DFT results

| Formula | Symmetry | Theory | Maximum on-site magnetic moment [μB] | Saturation magnetization [T] | Energy by which FM order is favored over the best competing order [meV per magnetic atom] |
|---|---|---|---|---|---|
| Cu2O(SeO4) | No. 15 | r²SCAN | 0.63 | 0.00 | -15 |